DFT results

clean Cu(111) single-crystal surface, ordered monolayer of the phosphonic acid C11H26NO3P (R-PO(OH)2 → RPO3H* + ½ H2, R = 11-aminoundecyl), 4.55 molecules/nm², 1 per cell | r2SCAN+rVV10 on rev-vdW-DF2 geometries (remark: not checked against measurements) | reaction energy per molecule relative to the uncoated surface and gas-phase molecules (negative = favorable) -2.56 eV | work function Φ of the uncoated substrate 4.94 eV
α-Al<sub>2</sub>O<sub>3</sub> (surface orientation (0001), no adsorbates), ordered monolayer of the phosphonic acid C4H11O3P (R-PO(OH)2 → RPO3H* + H*, R = butyl, H* on a surface anion), 2.56 molecules/nm², 1 per cell | optB88-vdW on rev-vdW-DF2 geometries (remark: not checked against measurements; protons moved, so the layer isn't quite the equation's product; includes a rearrangement of the surface) | reaction energy per molecule relative to the uncoated surface and gas-phase molecules (negative = favorable) -4.84 eV
bare W(110), ordered monolayer of the phosphonic acid C10H6F17O3P (R-PO(OH)2 → RPO3* + H2, R = 1H,1H,2H,2H-perfluorodecyl), 2.83 molecules per nm², 1 per cell | BEEF-vdW on rev-vdW-DF2 geometries (remark: not checked against measurements) | reaction energy per molecule relative to the uncoated surface and gas-phase molecules (negative = favorable) -3.76 eV | work function Φ of the uncoated substrate 5.07 eV
hydroxylated α-quartz SiO<sub>2</sub>(0001) (9.7 geminal silanols/nm²), ordered monolayer of the silanetriol C12H28O3Si (O-H* + R-Si(OH)3 → O-Si(OH)2R* + H2O, R = dodecyl), 4.87 molecules/nm², 1 per cell | BEEF-vdW on rev-vdW-DF2 geometries (remark: not checked against measurements; the silanes aren't cross-linked; includes a rearrangement of the surface) | reaction energy per molecule relative to the uncoated surface and gas-phase molecules (negative = favorable) -0.71 eV
clean Co(0001) single-crystal surface, ordered monolayer of the alcohol C8H18O (R-OH → RO* + ½ H2, R = octyl), 3.81 molecules/nm², 1 per cell | BEEF-vdW on rev-vdW-DF2 geometries (remark: not checked against measurements) | reaction energy per molecule relative to the uncoated surface and gas-phase molecules (negative = favorable) -1.06 eV | work function Φ of the uncoated substrate 5.14 eV
clean Ru(0001) single-crystal surface, ordered monolayer of the carboxylic acid C7H6O2 (R-COOH → RCOO* + ½ H2, R = phenyl), 3.97 molecules/nm², 2 per cell | BEEF-vdW on rev-vdW-DF2 geometries (remark: not checked against measurements) | reaction energy per molecule relative to the uncoated surface and gas-phase molecules (negative = favorable) -1.32 eV | work function Φ of the uncoated substrate 5.23 eV
pristine m-ZrO<sub>2</sub>(-111), ordered monolayer of the carboxylic acid C7H6O2 (R-COOH → RCOO* + H*, R = phenyl, H* on a surface anion), 2.25 molecules/nm², 1 per cell | BEEF-vdW on rev-vdW-DF2 geometries (remark: not checked against measurements) | reaction energy per molecule relative to the uncoated surface and gas-phase molecules (negative = favorable) -2.11 eV
clean Mo(110) single-crystal surface, ordered monolayer of the carboxylic acid C19H38O2 (R-COOH → RCOO* + ½ H2, R = octadecyl), 4.09 molecules/nm², 2 per cell | BEEF-vdW on rev-vdW-DF2 geometries (remark: not checked against measurements; a carboxylate has bent over, and binds through its carbon too) | reaction energy per molecule relative to the uncoated surface and gas-phase molecules (negative = favorable) -2.79 eV
pristine m-HfO<sub>2</sub>(001), ordered monolayer of the thiol C8H18S (R-SH → RS* + H*, R = octyl, H* on a surface anion), 3.79 molecules/nm², 1 per cell | BEEF-vdW on rev-vdW-DF2 geometries (remark: not checked against measurements) | reaction energy per molecule relative to the uncoated surface and gas-phase molecules (negative = favorable) -1.39 eV
Si(111) with every atop Si site capped by one H atom, ordered monolayer of the alkene C14H25F3 (Si-H* + R-CH=CH2 → Si-CH2CH2R*, R = 12,12,12-trifluorododecyl), 3.13 molecules/nm², 2 per cell | rev-vdW-DF2 (remark: not checked against measurements) | reaction energy per molecule relative to the uncoated surface and gas-phase molecules (negative = favorable) -2.31 eV | area-normalized reaction energy with respect to the uncoated substrate and the vapor (negative values favorable) -7.2 eV/nm²
TiO<sub>2</sub>(101) (anatase, clean surface), ordered monolayer of the alcohol C8H18O (R-OH → RO* + H*, R = octyl, H* on a surface anion), 3.45 molecules/nm², 2 per cell | optB88-vdW on rev-vdW-DF2 geometries (remark: not checked against measurements; protons moved, so the layer isn't quite the equation's product) | reaction energy per molecule relative to the uncoated surface and gas-phase molecules (negative = favorable) -1.81 eV
bare Cu<sub>2</sub>O(111) surface, ordered monolayer of the sulfonic acid C12H26O3S (R-SO3H → RSO3* + H*, R = dodecyl, H* on a surface anion), 4.84 molecules/nm², 3 per cell | optB88-vdW on rev-vdW-DF2 geometries (remark: not checked against measurements; a non-stoichiometric surface may be more stable; not every molecule is bonded to the surface; protons moved, so the layer isn't quite the equation's product; includes a rearrangement of the surface) | reaction energy per molecule relative to the uncoated surface and gas-phase molecules (negative = favorable) -3.05 eV
β-phase Si<sub>3</sub>N<sub>4</sub>(0001) (areal densities: OH 6.0 nm⁻², NH 6.0 nm⁻²), ordered monolayer of the aminosilane C12H29NSi (O-H* + R-SiMe2(NMe2) → O-SiMe2R* + HNMe2, R = octyl), 2 molecules/nm², 1 per cell | BEEF-vdW on rev-vdW-DF2 geometries (remark: not checked against measurements) | reaction energy per molecule relative to the uncoated surface and gas-phase molecules (negative = favorable) -1.34 eV
bare TiN(100) surface, ordered monolayer of the phosphonic acid C12H11O3P (R-PO(OH)2 → RPO3H* + ½ H2, R = biphenyl-4-yl), 3.74 molecules/nm², 1 per cell | rev-vdW-DF2 (remark: not checked against measurements) | reaction energy per molecule relative to the uncoated surface and gas-phase molecules (negative = favorable) -3.72 eV | area-normalized reaction energy with respect to the uncoated substrate and the vapor (negative values favorable) -13.9 eV/nm² | work function Φ of the uncoated substrate 3.20 eV
pristine m-WO<sub>3</sub>(001), ordered monolayer of the thiol C12H23F3S (R-SH → RS* + H*, R = 12,12,12-trifluorododecyl, H* on a surface anion), 1.84 molecules/nm², 1 per cell | rev-vdW-DF2 (remark: not checked against measurements; protons moved, so the layer isn't quite the equation's product) | reaction energy per molecule relative to the uncoated surface and gas-phase molecules (negative = favorable) -1.84 eV | area-normalized reaction energy with respect to the uncoated substrate and the vapor (negative values favorable) -3.4 eV/nm²
clean Au(111) single-crystal surface, ordered monolayer of the phosphonic acid C12H27O3P (R-PO(OH)2 → RPO3* + H2, R = dodecyl), 4.58 molecules/nm², 1 per cell | BEEF-vdW on rev-vdW-DF2 geometries (remark: not checked against measurements; without the herringbone reconstruction) | reaction energy per molecule relative to the uncoated surface and gas-phase molecules (negative = favorable) 1.07 eV | work function Φ of the uncoated substrate 5.34 eV
4H-SiC(0001), with one OH on each top Si atom, ordered monolayer of the silanetriol C8H20O3Si (O-H* + R-Si(OH)3 → O-Si(OH)2R* + H2O, R = octyl), 4.88 molecules/nm², 2 per cell | BEEF-vdW on rev-vdW-DF2 geometries (remark: not checked against measurements; on the hexagonally stacked one of this polytype's two terraces; the silanes aren't cross-linked) | reaction energy per molecule relative to the uncoated surface and gas-phase molecules (negative = favorable) 0.28 eV
bare Ag(111), ordered monolayer of the phosphonic acid C18H39O3P (R-PO(OH)2 → RPO3H* + ½ H2, R = octadecyl), 3.47 molecules per nm², 1 per cell | BEEF-vdW on rev-vdW-DF2 geometries (remark: not checked against measurements) | reaction energy per molecule relative to the uncoated surface and gas-phase molecules (negative = favorable) -1.92 eV | work function Φ of the uncoated substrate 4.68 eV